Computed values

[DFT-HSE06] KGeSiH (C2/m, No. 12): calculated least direct gap = 1.83 eV
[derived from G0W0@r²SCAN] CaMgGe (P4/nmm): calculated band gap by G0W0 = 0.65 eV
[DFT-r2SCAN] RbBS6 (P-4): volume = 28.2 Å³/atom
[DFT-PBE] LiMg2In (Pmmn, No. 59): calculated band gap = 0.00 eV
[DFT-HSE06] Hg3SO4 (Cm, No. 8): calculated least direct gap = 2.37 eV
[DFT-r2SCAN] Pt2Cu7Al7 (C2/m, No. 12): net moment = 0.00 μB/atom
[a symmetry test for piezoelectricity] KHoTi2O6 (Pbcm, No. 57): size of the longitudinal piezoelectric coefficient d along c = 0.0 pC/N, largest coupling of a longitudinal thickness vibration = 0.0 %, largest longitudinal piezoelectric strain coefficient = 0.0 pC/N, largest longitudinal piezoelectric stress coefficient = 0.00 C/m², largest transverse coefficient e31,f of a clamped film = 0.00 C/m², largest longitudinal piezoelectric voltage coefficient = 0 mV m/N
[time-dependent r²SCAN] Tc2Ir3Pt (Amm2, No. 38): main peak of electron energy loss by TDDFT = 31.5 eV
[DFT-PBE] Pt2ZnAl2Si (P-4m2, No. 115): density = 8.69 g/cm³, energy above competing phases = 27 meV/atom, cohesive energy = 4.62 eV/atom, states at Fermi level = 0.39 per eV per atom
[r²SCAN+rVV10] NaBr2 (I4/mmm): density = 3.54 g/cm³, energy above competing phases = 112 meV/atom, cohesive energy = 2.45 eV/atom, states at Fermi level = 0.14 per eV per atom
[isotropic Eliashberg theory in PBEsol] ordered Ta0.5Nb0.5B2 (P6/mmm, No. 191): superconducting temperature by isotropic Eliashberg theory = 9.4 K
[r²SCAN+rVV10] SrCaGa6 (Pmm2): spin polarisation of the current, negative for the minority spin = 0.0 %, root-mean-square Fermi velocity = 6.76 10⁵ m/s, lowest plasma frequency of any direction = 1.75 eV, resistivity times mean free path = 24.6 10⁻¹⁶ Ω m², resistivity times mean free path, along the best axis = 16.0 10⁻¹⁶ Ω m², resistivity times mean free path, along the worst axis = 92.9 10⁻¹⁶ Ω m²
[DFT-PBEsol] RuPtBe2 (Fm-3m, No. 225), wavelength: 633, thickness: 10: chroma C* = 15, share of sunlight that a flat surface absorbs = 30 %, transmittance of daylight through a film 10 nm thick = 43 %, width of the hyperbolic range of photon energy = 0.00 eV, contrast of the reflectance between polarisations at 633 nm = 0 points, mean absorption of a small sphere in water from 400 to 700 nm = 22.9 μm² per μm³
[DFT-r2SCAN] Na2BaSn (Pmmn, No. 59): calculated band gap = 0.16 eV
[r²SCAN+D4] La2GeI2 (P-3m1, No. 164), temperature: 300: share of the heat-carrying phonons' scattering that is by four-phonon collisions at 300 K by the Boltzmann equation in r2SCAN = 10 %, free path beyond which half of the heat is carried at 300 K by the Boltzmann equation in r2SCAN = 38.5 nm
[DFT-r2SCAN] YTh6C (R3m, No. 160): density = 10.49 g/cm³, cohesive energy = 6.01 eV/atom
[rev-vdW-DF2] KCu2S2 (I4/mmm, No. 139): density = 4.04 g/cm³, energy above competing phases = -11 meV/atom, states at Fermi level = 0.62 per eV per atom
[the learned potential PET-MAD, at its own relaxed structure and not DFT's] ScTcC2 (R-3m, No. 166): volume in a learned potential, at its own relaxed structure = 10.82 Å³ per atom, formation energy in a learned potential, at its own relaxed structures = -0.182 eV per atom, energy above rivals in a learned potential, at its own relaxed structures = 250 meV per atom
[DFT-r2SCAN] Rb2HfF6 (P-3m1, No. 164): electronic permittivity = 2.13, lowest optical vibration = 47 cm⁻¹, highest vibration at Γ, with the longitudinal shift = 589 cm⁻¹, largest principal refractive index = 1.47, largest principal Born charge of Hf = 4.37 e
[an independent-particle absorption spectrum (r²SCAN, shifted to HSE06's gap)] NaInZrBr6 (R3), gap: HSE06, wavelength: 589, thickness: 500: calculated height of the onset of absorption above the band gap = 0.11 eV, spread of the onset of absorption between polarisations = 0.00 eV, absorption coefficient at 589 nm = 0.00 per μm, limiting solar efficiency of a film 500 nm thick = 4.2 %, refractive index at 589 nm = 2.29, birefringence at 589 nm = 0.249
[DFT-r2SCAN] Mn2RhH (I-4m2): density = 7.74 g/cm³, cohesive energy = 3.78 eV/atom, states at Fermi level = 0.28 per eV per atom
[DFT-r2SCAN] orthorhombic AgSCN: calculated least direct gap = 2.74 eV
[r²SCAN+rVV10] Rb2Pt3Te4 (Fmmm, No. 69): hole mass in the heaviest direction = 3.19 mₑ, holes' distance to the next band at their edge = 0.67 eV, electrons' least distance to the next band, among the states near their edge = 0.83 eV, holes' least distance to the next band, among the states near their edge = 0.42 eV, mean mass of the heavier carrier = 0.53 mₑ
[DFT-r2SCAN] Cs4Na3Ac7O14 (R-3m, No. 166): net moment = 0.00 μB/atom
[isotropic Eliashberg theory in PBEsol] BaAsH (Cmcm, No. 63): superconducting temperature by isotropic Eliashberg theory = 3.5 K
[r²SCAN+rVV10] SrNi2Ge (P6_3/mmc, No. 194): highest plasma frequency of any direction = 6.28 eV, difference between the highest and the lowest plasma frequency = 4.85 eV
[DFT-r2SCAN] ThIrSn (P4/nmm): net moment = 0.30 μB/atom
[PBE with spin-orbit coupling, by independent particles and with the shift to HSE06's gap] PbTeI6 (R3), gap: HSE06, wavelength: 589, thickness: 500: electronic permittivity by independent particles with spin-orbit coupling = 9.39
[r²SCAN+rVV10 with independent particles and HSE06's gap, where absorption reaches 1 per μm] Zn2NCl (Pna21): photon energy at which absorption reaches 1 per μm = 3.58 eV
[DFT-HSE06] TlGeI2Cl (Pc, No. 7): calculated least direct gap = 1.52 eV
[DFT-r2SCAN] LiSn (I4/mmm, No. 139): net moment = 0.00 μB/atom
[DFT-r2SCAN] KCu2F5 (Cmmm, No. 65): density = 4.25 g/cm³, energy above competing phases = 28 meV/atom, cohesive energy = 3.78 eV/atom